Simulation summary

With r2SCAN+rVV10, we obtain for the etch step (*Ge)(*Si)GeCl2 + Cl(g) → (*Si)GeCl3 + *Ge• (Cl• breaking the Ge-Ge back bond; once the site has reacted with 1 Cl2) on Si0.5Ge0.5(100)-(2×1), with one Cl on each dimer atom (at a site where one Ge atom starts bonded to Cl at 2.18, Cl at 2.27, Si at 2.44, Ge at 2.53 Å, 1.22 nm² cell) (remark: includes the strain of a crowded layer; one random arrangement of the alloy; the saddle may be that of another motion) a difference in zero-point energy between the transition state and the adsorbed state (TS minus adsorbed) of 0.00 eV.
With r2SCAN+rVV10, we obtain for the reaction O-H* + O-SiI3* → (O)2SiI2* + HI (later ligand exchange; following O-H* + SiI4 → O-SiI3* + HI; the grafted Si is bonded to one O of the surface) on amorphous SiO2 with a surface OH concentration of 4.1 per nm² (lateral cell area of 1.45 nm²) (remark: one patch of a glass that a learned potential made) a zero-point vibrational energy correction to the barrier height of -0.04 eV and a ZPE correction to the reaction energy, with separated products as the final state of -0.14 eV.
With r2SCAN+rVV10, we obtain for the reaction O-H* + O-Hf(OtBu)3* → (O)2Hf(OtBu)2* + tBuOH (later ligand exchange; following O-H* + Hf(OtBu)4 → O-Hf(OtBu)3* + tBuOH; the grafted Hf is bonded to two O of the surface) on hydroxylated monoclinic HfO2(-111) with 2.3 terminal and 2.3 bridging OH/nm² (lateral cell area of 1.31 nm²) (remark: the saddle may be that of another motion) a zero-point vibrational energy correction to the barrier height of -0.01 eV.
Calculations on the reaction Si-H* + TaF5 → Si-TaF4* + HF (ligand exchange on a hydrogen-ended surface) on (2×1) dimer reconstruction of silicon (100) bearing one chemisorbed hydrogen atom on each dimer atom (lateral cell size 1.18 nm²) with r2SCAN+rVV10 yield a vibrational zero-point contribution to the energy barrier from the adsorbed state of -0.07 eV, a zero-point energy of the transition state relative to that of the isolated reactants of -0.05 eV, a ZPE correction to the pre-reaction adsorption energy of 0.02 eV and a ΔZPVE from isolated reactants to isolated products of -0.01 eV.